Computed values

We ran r2SCAN + T-matrix and Boltzmann transport on Mg on Al's site in zinc-blende AlAs [F-43m] (charge -1, no free-carrier scattering, 1e20 defects/cm³) (remark: this method missed its lab check on dopants that give free carriers) and found that its lattice thermal conductivity at room temperature with defect scattering from the mass difference only is 99.9 W m⁻¹ K⁻¹. When Pb on Si's site in zinc-blende GeSi [F-43m] (ordered model, neutral, 1e20 defects/cm³) is calculated with r2SCAN + T-matrix and Boltzmann transport (remark: this method missed its lab check; the real, disordered material conducts heat much less well), the lattice thermal conductivity at room temperature with defect scattering from the mass difference only is 39.9 W m⁻¹ K⁻¹ and the lattice thermal conductivity at room temperature with defect scattering from force-constant changes only is 86.9 W m⁻¹ K⁻¹. We ran HSE06 (partly with r2SCAN force constants) + T-matrix and Boltzmann transport on a Cu_i center in c-BN (charge +1, no free-carrier scattering) (remark: the same calculation in r2SCAN missed its lab check on dopants that give free carriers; the defect's scattering is probably a little low; may not be converged in the phonon mesh; rough, as it's largely extrapolated to long waves; from a small supercell, whose images affect the defect strongly) and found that its phononic thermal conductivity at room temperature with 1 × 10²¹ defects per cubic centimetre is 51.5 W m⁻¹ K⁻¹. When a F_i center in cubic diamond (C) (neutral, 1 unpaired electron) is calculated with PBEsol (partly with r2SCAN force constants) + T-matrix and Boltzmann transport (remark: the same calculation in r2SCAN missed its lab check; leaves out scattering by the defect's spin or reorientation; from a small supercell, whose images affect the defect strongly; rough, as an atom is too loosely held to be harmonic), the lattice thermal conductivity at room temperature for a defect concentration of 1 × 10¹⁷ cm⁻³ is 2310 W m⁻¹ K⁻¹, the κ_L at room temperature with 1 × 10¹⁸ defects/cm³ is 2240 W m⁻¹ K⁻¹, the phonon contribution to the thermal conductivity at room temperature with 1 × 10¹⁹ defects per cm³ is 1820 W m⁻¹ K⁻¹, the κ_ph (T = 300 K, N_def = 1 × 10²⁰ cm⁻³) is 829 W m⁻¹ K⁻¹ and the phononic thermal conductivity at room temperature with 1 × 10²¹ defects per cubic centimetre is 211 W m⁻¹ K⁻¹. We ran PBEsol (partly with r2SCAN force constants) + T-matrix and Boltzmann transport on a Na_C center in 4H-SiC (4H polytype, hexagonal (h) C site, charge +3, Na relaxed off the site, like an interstitial beside a vacancy, no free-carrier scattering, 1e20 defects/cm³, averaged over directions) (remark: the same calculation in r2SCAN missed its lab check on dopants that give free carriers; from a small supercell, whose images affect the defect strongly; rough, as a distortion around the defect is nearly unstable) and found that its lattice thermal conductivity at room temperature with defect scattering from the mass difference only is 393 W m⁻¹ K⁻¹. When a F_P center in zinc-blende BP (neutral, F relaxed off the site, 1e20 defects/cm³) is calculated with r2SCAN + T-matrix and Boltzmann transport (remark: this method missed its lab check), the lattice thermal conductivity (T = 300 K, boundary mean free path Λ_b = 20 nm) is 24.3 W m⁻¹ K⁻¹, the lattice thermal conductivity (T = 300 K, boundary mean free path Λ_b = 100 nm) is 48.0 W m⁻¹ K⁻¹ and the lattice thermal conductivity (T = 300 K, boundary mean free path Λ_b = 1000 nm) is 76.7 W m⁻¹ K⁻¹. When interstitial Mo in diamond cubic Si [Fd-3m] (neutral) is calculated with HSE06 (partly with r2SCAN force constants) + T-matrix and Boltzmann transport (remark: the same calculation in r2SCAN missed its lab check; from a small supercell, whose images affect the defect strongly), the lattice thermal conductivity at room temperature for a defect concentration of 1 × 10¹⁷ cm⁻³ is 173 W m⁻¹ K⁻¹, the κ_L at room temperature with 1 × 10¹⁸ defects/cm³ is 169 W m⁻¹ K⁻¹, the phonon contribution to the thermal conductivity at room temperature with 1 × 10¹⁹ defects per cm³ is 140 W m⁻¹ K⁻¹ and the κ_ph (T = 300 K, N_def = 1 × 10²⁰ cm⁻³) is 71.7 W m⁻¹ K⁻¹. We ran HSE06 (partly with r2SCAN force constants) + T-matrix and Boltzmann transport on a Mg_i center in zinc-blende BAs (charge +2, no free-carrier scattering) (remark: the same calculation in r2SCAN missed its lab check on dopants that give free carriers; from a small supercell, whose images affect the defect strongly) and found that its lattice thermal conductivity at room temperature for a defect concentration of 1 × 10¹⁷ cm⁻³ is 1580 W m⁻¹ K⁻¹, its κ_L at room temperature with 1 × 10¹⁸ defects/cm³ is 1280 W m⁻¹ K⁻¹, its phonon contribution to the thermal conductivity at room temperature with 1 × 10¹⁹ defects per cm³ is 562 W m⁻¹ K⁻¹, its κ_ph (T = 300 K, N_def = 1 × 10²⁰ cm⁻³) is 183 W m⁻¹ K⁻¹ and its phononic thermal conductivity at room temperature with 1 × 10²¹ defects per cubic centimetre is 78.3 W m⁻¹ K⁻¹.